{"compound": "Cu1 Ge3 Se3 Te1", "space_group": "P4/mmm", "method": "MACE-MPA-0 (machine-learned potential)", "E_form [eV atom⁻¹]": -0.1}
{"compound": "Ga2SeS", "space_group": "P-6m2", "method": "rev-vdW-DF2", "E_form [eV atom⁻¹]": -0.6}
{"compound": "Al1 Mo2 W1", "space_group": "P2/m", "system": "(100) in-plane biaxial strain of +1.6%", "method": "SCAN", "DOS within ~0.2 eV of EF [states/eV per atom]": 0.627, "avg. Fermi velocity vF [10⁵ m/s]": 4.428}
{"compound": "LiNbO3-type MnSnO3", "system": "(0001) in-plane biaxial strain of +2%", "method": "SevenNet-l3i5 (machine-learned potential)", "strain energy per atom [meV/atom]": 8.297, "average in-plane stress (σxx + σyy)/2 (tensile > 0) [GPa]": 5.378}
{"compound": "ordered Sc0.5Ga0.5N", "space_group": "R-3m", "system": "(0001) in-plane biaxial strain of -1%", "method": "WC", "calculated min. direct gap [eV]": 2.814}
{"compound": "Fe5Co2Ni3", "space_group": "P2/m", "system": "+2% uniaxial strain along [010]", "method": "DFT (PBEsol)", "volume per atom [Å3/atom]": 11}
{"compound": "Mo1 P3 Ta1 W1", "space_group": "Amm2", "method": "rVV10", "DOS within ~0.2 eV of EF [states/eV per atom]": 0.462}
{"compound": "Ca1 Mn3 O6 Pt1", "space_group": "R-3c", "method": "DFT (r2SCAN)", "net magnetic moment μ [μ_B/atom]": 0.0}
{"compound": "GaAl", "space_group": "R-3m", "system": "+3% biaxial strain in the (10-10) plane", "method": "DFT (PBE)", "remark": "doubtful", "lattice parameter c [Å]": 14.22, "mean nearest-neighbour (NN) spacing [Å]": 2.880, "min. Ga–1NN distance [Å]": 2.880}
{"compound": "Cu1 Ni2 O3", "space_group": "I4/mmm", "method": "LDA+U", "DOS within ~0.2 eV of EF [states/eV per atom]": 0.381, "spin polarization ratio near the Fermi energy [%]": 48.88, "largest local spin magnetic moment μ_spin [Bohr magnetons]": 1.744}
{"compound": "Ti3C2 MXene", "space_group": "P6_3/mmc", "system": "at a pressure of 2 GPa", "method": "GFN1-xTB (tight binding)", "volume per atom [Å3/atom]": 12}
{"compound": "rock-salt HfC", "space_group": "Fm-3m", "system": "at 3 GPa", "method": "PET-OMAD-S (machine-learned potential)", "bulk elastic modulus [GPa]": 242, "measured": "HfC (Fm-3m) at ambient pressure: bulk modulus = 241 GPa (298 K)"}
{"compound": "Hg2 S3 Se1 Zn2", "space_group": "P3m1", "system": "(11-20) in-plane biaxial strain of -1.2%", "method": "Stillinger-Weber (force field)", "strain energy per atom [meV/atom]": 2.506, "average in-plane stress (σxx + σyy)/2 (tensile > 0) [GPa]": -1.471}
{"compound": "As1 In6 P5", "space_group": "P3m1", "method": "hybrid DFT (HSE06)", "calculated band gap [eV]": 0.9}
{"compound": "cubic BaZrO3", "method": "DFT (PBEsol)", "remark": "doubtful: two programs disagree under PBEsol", "elastic stiffness constant C11 [GPa]": 325.8, "Voigt-Reuss-Hill Poisson ratio ν_VRH": 0.250, "longitudinal sound speed in the polycrystalline material [km/s]": 6.849, "measured": "Poisson's ratio = 0.31"}
{"compound": "Ge2 Pd1 Ru1", "space_group": "P2_1", "method": "DFT (PBE)", "lattice parameter along the a axis [Å]": 4.885, "lattice constant b [Å]": 4.942, "lattice parameter c [Å]": 5.005, "calculated density [g/cm^3]": 9.699, "mean nearest-neighbour (NN) spacing [Å]": 2.507, "cell angle beta (conventional cell) [degrees]": 91.53}